Calculated properties

Calculations on CuCdGaO3 in P3m1 with AM05+U yield a density of states within about 0.2 eV of the Fermi level of 0.307 states/eV per atom.
Calculations on ScRuGa2 in Fm-3m with DFT (PBEsol) yield a density of states within about 0.2 eV of the Fermi level of 0.420 states/eV per atom and a mean Fermi velocity of 5.440 10⁵ m/s.
Calculations on NbWO4 in I-4m2 (+2.4% biaxial strain in the (001) plane, other dimensions held) with DFT (PBE) yield a density of states within about 0.2 eV of the Fermi level of 0.283 states/eV per atom, an energy relative to the unstrained cell of 28.12 meV/atom and a mean in-plane stress, positive in tension of 15.63 GPa.
Calculations on CoPd3Si4 in Pm (at 8 GPa) with DFT (PBE) yield a density of states within about 0.2 eV of the Fermi level of 0.279 states/eV per atom.
With DFT (PBEsol), we obtain for FeCoPdCu in Pmmm (+1.5% biaxial strain in the (001) plane) a density of states within about 0.2 eV of the Fermi level of 0.860 states/eV per atom, a mean Fermi velocity of 2.844 10⁵ m/s, a spin polarisation near the Fermi level of -62.98 %, a largest spin moment on one atom of 2.939 μB, an energy relative to the unstrained cell of 4.375 meV/atom and a mean in-plane stress, positive in tension of 3.813 GPa.
Calculations on CuSnO2 in P4mm with DFT (r2SCAN) yield a density of states within about 0.2 eV of the Fermi level of 0.370 states/eV per atom and a mean Fermi velocity of 3.777 10⁵ m/s.
Calculations on LaRhPb3 in I4mm with rSCAN yield a density of states within about 0.2 eV of the Fermi level of 0.348 states/eV per atom.
Calculations on alpha-nickel(II) sulfide in P63/mmc (+2.4% biaxial strain in the (0001) plane) with DFT (PBE) yield a density of states within about 0.2 eV of the Fermi level of 0.724 states/eV per atom, a mean Fermi velocity of 3.283 10⁵ m/s, an energy relative to the unstrained cell of 10.54 meV/atom and a mean in-plane stress, positive in tension of 5.163 GPa.
Calculations on FeNiGe in P63/mmc (+2.4% biaxial strain in the (11-20) plane, other dimensions held) with LDA (VWN) yield a density of states within about 0.2 eV of the Fermi level of 1.096 states/eV per atom, a spin polarisation near the Fermi level of -56.23 % and a largest spin moment on one atom of 2.357 μB.
With DFT (PBEsol), we obtain for FePdSi4 in R-3m (-1.5% biaxial strain in the (0001) plane) a density of states within about 0.2 eV of the Fermi level of 0.341 states/eV per atom, an energy relative to the unstrained cell of 4.138 meV/atom and a mean in-plane stress, positive in tension of -3.703 GPa.
Calculations on molybdenum diphosphide in C2/m (+2.25% shear strain between [010] and [001]) with DFT (LDA) yield a density of states within about 0.2 eV of the Fermi level of 0.248 states/eV per atom.
With DFT (PBE), we obtain for Os2AuZn4Ga in R-3m a density of states within about 0.2 eV of the Fermi level of 0.373 states/eV per atom.
With DFT (LDA), we obtain for Mn2CdZnO4 in P4/mmm (remark: not the ground state) a density of states within about 0.2 eV of the Fermi level of 0.217 states/eV per atom, a spin polarisation near the Fermi level of 49.08 % and a largest spin moment on one atom of 4.317 μB.
With SCAN, we obtain for Ru3Pt in Imm2 (+2.25% biaxial strain in the (001) plane, other dimensions held) a density of states within about 0.2 eV of the Fermi level of 1.121 states/eV per atom and a mean Fermi velocity of 3.824 10⁵ m/s.
With DFT (PBE), we obtain for Ag3Cu3SnSb in Pmm2 (at 8 GPa) a density of states within about 0.2 eV of the Fermi level of 0.215 states/eV per atom.
Calculations on Pt2Cu3Al3 in P-6m2 with revTPSS yield a density of states within about 0.2 eV of the Fermi level of 0.446 states/eV per atom.
With WC, we obtain for PdNiAgIn2 in P3m1 (+1.5% biaxial strain in the (0001) plane) a density of states within about 0.2 eV of the Fermi level of 0.513 states/eV per atom.
Calculations on Cd2LiGe in F-43m with DFT (PBEsol) yield a density of states within about 0.2 eV of the Fermi level of 0.414 states/eV per atom and a mean Fermi velocity of 9.093 10⁵ m/s.
With DFT (LDA), we obtain for a 2D slab of Pt3Se4Te2 a density of states within about 0.2 eV of the Fermi level of 0.271 states/eV per atom.
Calculations on KLaZrNbO6 in F-43m with DFT (PBEsol) yield a density of states within about 0.2 eV of the Fermi level of 0.244 states/eV per atom.
Calculations on a sheet of NbMoS4 (+1.5% uniaxial strain in its plane, at right angles to a shortest lattice vector) with DFT (PBEsol) yield a density of states within about 0.2 eV of the Fermi level of 0.472 states/eV per atom, an energy relative to the unstrained cell of 2.231 meV/atom and a uniaxial stress, positive in tension of 1.672 N/m.
With DFT (PBEsol), we obtain for TiCoIrAl in P4mm (on the lattice of TiCoNiAl) a density of states within about 0.2 eV of the Fermi level of 0.629 states/eV per atom and a mean Fermi velocity of 2.593 10⁵ m/s.
Calculations on copper(II) sulfide in P42/mmc with DFT (LDA) yield a density of states within about 0.2 eV of the Fermi level of 0.359 states/eV per atom and a mean Fermi velocity of 6.715 10⁵ m/s.
Calculations on TiPtSi2 in Pmmm with DFT (PBEsol) yield a density of states within about 0.2 eV of the Fermi level of 0.544 states/eV per atom and a mean Fermi velocity of 4.468 10⁵ m/s.
With DFT (r2SCAN), we obtain for ordered Si0.5Sn0.5 in Pmm2 (remark: doubtful) a density of states within about 0.2 eV of the Fermi level of 0.041 states/eV per atom.
With DFT (PBE), we obtain for ordered W0.5Mo0.5Co3 in P-6m2 (-2% uniaxial strain along [0001]) a density of states within about 0.2 eV of the Fermi level of 0.686 states/eV per atom, a spin polarisation near the Fermi level of -19.75 %, a largest spin moment on one atom of 0.365 μB, an energy relative to the unstrained cell of 6.917 meV/atom and a uniaxial stress, positive in tension of -9.218 GPa.
With DFT (PBE), we obtain for EuGeN2 in P3m1 (remark: doubtful) a density of states within about 0.2 eV of the Fermi level of 0.940 states/eV per atom and a spin polarisation near the Fermi level of 88.57 %.
Calculations on scandium monoselenide in P63mc with DFT (LDA) yield a density of states within about 0.2 eV of the Fermi level of 1.755 states/eV per atom and a mean Fermi velocity of 1.409 10⁵ m/s.
With DFT (r2SCAN), we obtain for LiYAgP2 in Pmmm (-1% uniaxial strain along [010]) a density of states within about 0.2 eV of the Fermi level of 0.354 states/eV per atom.
With DFT (PBEsol), we obtain for SiGe in P63/mmc a density of states within about 0.2 eV of the Fermi level of 0.363 states/eV per atom, a mean Fermi velocity of 11.16 10⁵ m/s and an energy relative to the Cc structure of 266.5 meV/atom.
Calculations on ordered Ta0.5Nb0.5N in P3m1 with DFT (PBEsol) yield a density of states within about 0.2 eV of the Fermi level of 0.255 states/eV per atom and a mean Fermi velocity of 3.265 10⁵ m/s.
With DFT (PBEsol), we obtain for SnPb7 in Pmm2 (at 2 GPa) a density of states within about 0.2 eV of the Fermi level of 0.223 states/eV per atom.